Simulation summary

Sn6SiO8 (F-43m, no. 216) was studied in optB86b-vdW+U (remark: doubtful), where its hole mass (harmonic mean over directions) equals 1.539 m_e.
Within DFT-PBEsol, ordered SrPb2Te2.5S0.5 (C2/m, no. 12) (remark: without LO-TO splitting) is found to have a highest zone-center phonon of 196 cm⁻¹.
Within r2SCAN+SOC, Mg3Hf4Zr2 (P-1) (at 4 GPa) is found to have a volume of 21.8 Å³ per atom.
Pd5ZnAs (P4/mmm) (on the lattice of Pd5ZnP) was studied in DFT (LDA), where its density of states within about 0.2 eV of the Fermi level equals 0.386 states/eV per atom.
ordered Ca4NBiTe0.5Se0.5 (Amm2, no. 38) was studied in MACE-MPA-0 (machine-learned potential), where its bulk modulus equals 46 GPa.
Within Stillinger-Weber (force field), ordered Cd0.75Hg0.25S0.5Te0.5 (P3m1, no. 156) (under uniaxial strain of +1% in the [0001] direction) is found to have an energy relative to the unstrained cell of 0.653 meV/atom and a uniaxial stress, positive in tension of 0.732 GPa.
VCrB2 (Amm2) (at 5 GPa) was studied in PET-MAD-S 1.6 (machine-learned potential) (remark: without LO-TO splitting), where its highest zone-center phonon equals 808 cm⁻¹.
ordered Sn0.5Ge0.25Si0.25 (P-6m2, no. 187) was studied in DFT-PBEsol, where its bulk modulus equals 57 GPa.
InGaAlP3 (C2221, no. 20) (lattice fixed to that of InGaAlAs3) was studied in GW (G₀W₀@r2SCAN), where its theoretical smallest direct gap equals 1.833 eV.
Within DFT-PBEsol, HfCo3 (Pm-3m, no. 221) is found to have a density of states within about 0.2 eV of the Fermi level of 1.262 states/eV per atom, a mean Fermi velocity of 2.350 10⁵ m/s, a spin polarisation near the Fermi level of -66.37 %, a shear modulus (Hill average) of 80.90 GPa, a Young's modulus (Hill average) of 213.9 GPa and an elastic constant C11 of 263.6 GPa.
Within DFT-HSE06, RuSn4P4 (P1) is found to have a theoretical smallest direct gap of 1.484 eV.
Within DFT-HSE06, Ag3AlGa2Se6 (P31m, no. 157) is found to have a formation energy of -0.49 eV per atom.
Within DFT-r2SCAN, WNbFe (Imma, no. 74) is found to have a formation energy of 0.36 eV per atom.
Within DFT-HSE06, KIBr2 (R-3m, no. 166) is found to have a theoretical band gap of 2.86 eV.
Within DFT-HSE06, Ba3As2 (P-3m1, no. 164) is found to have a theoretical band gap of 0.86 eV.
InGa2BAs3P (Cm, no. 8) was studied in HSEsol+SOC, where its theoretical band gap equals 0.71 eV.
K2Mg2Si2O7 (P-31m, no. 162) (at 4.5 GPa) was studied in DFT (LDA) (remark: without LO-TO splitting), where its highest zone-center phonon equals 989 cm⁻¹.
Zr2Ni2Si (Immm, no. 71) was studied in vdW-DF2 (remark: doubtful: it includes the strain energy of another functional's geometry), where its formation energy equals -0.50 eV per atom.
Within DFT-PBEsol, Hf3TaCN3 (Pm-3m, no. 221) is found to have a volume of 11.3 Å³ per atom.
Within DFT-HSE06, RhPt5 (Cmmm) (+1.5% biaxial strain in the (010) plane) is found to have a lowest optical phonon at the zone centre (negative if imaginary) of 103.0 cm⁻¹.
Pb3CdSe4 (C2/m) was studied in DD-RSH-CAM, where its theoretical smallest direct gap equals 1.325 eV.
Within LDA (VWN), ScZrRhCu (F-43m, no. 216) is found to have a density of states within about 0.2 eV of the Fermi level of 0.770 states/eV per atom and a mean Fermi velocity of 3.815 10⁵ m/s.
Zr3O (R-3c, no. 167) was studied in DFT-r2SCAN, where its lowest optical phonon at the zone centre (negative if imaginary) equals 113.3 cm⁻¹.
ordered Cd0.25Zn0.75Se0.5Te0.5 (Pm, no. 6) was studied in DFT-r2SCAN, where its lowest optical phonon at the zone centre (negative if imaginary) equals 40.17 cm⁻¹.